{"compound": "OH-functionalized 4H-SiC(0001) with one group on each top-layer Si atom", "system": "MoOCl4 adsorbed, 0.98 nm² surface unit cell", "method": "rev-vdW-DF2//r2SCAN+rVV10", "remark": "not checked against measurements; an electron probably moves on adsorption; on the hexagonally stacked one of this polytype's two terraces", "molecular adsorption energy, E(surface + molecule) − E(surface) − E(molecule) [eV]": -0.48}
{"compound": "the aqueous reaction H2O + Al(OH)2(OAlF2(H2O))(H2O) → AlF2(OH)(H2O) + Al(OH)3(H2O)", "system": "undissociated molecules at 1 mol/L in pure water, no explicit solvent", "method": "r2SCAN-D4/SMD//B3LYP-D4", "remark": "checked against only a few measurements", "Δ_rG(25 °C) [kJ/mol]": 40.7}
{"compound": "β-Si₃N₄(0001) surface with 6.0 NH₂ and 6.0 NH groups per nm²", "system": "surface N atom (bonded to 2 H and Si, and to Hf of the adsorbate; donating an H bond to N; level with the adsorbate-free surface's top heavy atom) beside intact adsorbed HfCl4, areal coverage of 0.67 per square nanometer", "method": "r2SCAN+rVV10", "N-H bond distance [angstrom]": 1.03, "N-Si bond distance [angstrom]": 1.80, "N–Hf bond length to the adsorbate [angstrom]": 2.34, "H-to-acceptor separation in the H bond donated to nitrogen [angstrom]": 1.95}
{"compound": "gas-phase reaction Sn(NEt2)4 → SnH(NEt2)3 + EtN=CHMe", "method": "r2SCAN-D4//PBE0-D3(BJ)", "remark": "not checked against measurements", "enthalpy of activation at 298 K (one step) [kJ/mol]": 185.6}
{"compound": "outward N diffusion at Mo(111)", "system": "1.9 N nm⁻², initial state: lowest-energy site 2.15–4.3 Å deep, final state: lowest-energy site ≤ 2.15 Å deep", "method": "BEEF-vdW + harmonic transition-state theory on rescaled rev-vdW-DF2 geometries and vibrations", "decadic logarithm of the 200 °C rate coefficient in s⁻¹": 1.3, "decadic logarithm of the 300 °C rate coefficient in s⁻¹": 3.3, "decadic logarithm of the 400 °C rate coefficient in s⁻¹": 4.7}
{"compound": "gaseous Al(CF3)2", "system": "name: bis(trifluoromethyl)aluminium", "method": "ωB97X-D3(BJ)", "zero-point energy [eV]": 0.731}
{"compound": "c-Si", "system": "fluorine-oxygen pair (Fᵢ–Oᵢ), charge 0, spin 1/2, about Cs symmetry, nucleus: Si with 4 Si at 2.31 to 2.36 Å, 2.31 Å from the atom with the most spin, mean of 2 alike", "method": "hybrid DFT (HSE06)", "remark": "this charge is never the stable one; the isotropic part lacks core polarization", "isotropic HFCC of ²⁹Si [MHz]": -38.5, "anisotropic part b of the silicon-29 hyperfine interaction (where A∥ = a + 2b) [MHz]": -0.36}
{"compound": "gas-phase ion-pair formation e⁻ + Rh(C5Me5)(CO)2 → Rh(C5Me5)(CO)⁻ + CO⁺ + e⁻", "method": "r2SCAN-D4//ωB97X-D3(BJ)", "remark": "not checked against measurements", "thermochemical reaction threshold ΔE(0 K) [eV]": 15.03}
{"compound": "θ-Al₂O₃", "system": "vacancy on the aluminum sublattice, charge -2, spin 1/2, on the Al site with 4 O at a mean 1.77 Å, about Cs symmetry, nucleus: Al with 4 O at 1.73 to 1.77 Å, 3.18 Å from the atom with the most spin", "method": "hybrid DFT (HSE06)", "remark": "the isotropic part lacks core polarization", "isotropic hyperfine parameter a for ²⁷Al [MHz]": -0.48, "axial hyperfine coupling constant b of ²⁷Al with A∥ = a + 2b [MHz]": 0.60}
{"compound": "w-AlN", "system": "antimony on the nitrogen site, lowest-energy configuration for each charge state", "method": "DD-r2SCAN", "remark": "not checked against measurements", "relaxation volume in charge state +2 with the Fermi level at the valence band maximum [Å3]": 21.1, "relaxation volume at charge +2, Fermi level at the bottom of the conduction band [Å3]": 35.2, "slope of defect formation energy vs. (001) biaxial tensile strain, charge state +2, Fermi level at VBM [meV/%]": -298, "dE_f/dε for uniaxial stress ∥ [100] (ε > 0 in tension, q = +2, E_F = E_VBM, min. over orientations) [meV/%]": -131, "formation energy change per unit tensile strain under [100] uniaxial stress, highest value over orientations, q = +2, E_F at the valence band maximum [meV/%]": -57}
{"compound": "gas-phase ion-pair formation e⁻ + CMe4 → tBu⁺ + CH3⁻ + e⁻", "system": "parent molecule: neopentane", "method": "r2SCAN-D4//ωB97X-D3(BJ)", "remark": "not checked against measurements", "thermochemical reaction threshold ΔE(0 K) [eV]": 10.12}
{"compound": "gaseous WBr", "system": "name: tungsten monobromide", "method": "r2SCAN-D4//ωB97X-D3(BJ)", "remark": "not checked against measurements; includes a large, rough spin-orbit shift; a ground state's spin is unsure", "adiabatic EA [eV]": 1.34, "negative-ion vertical detachment energy [eV]": 1.41}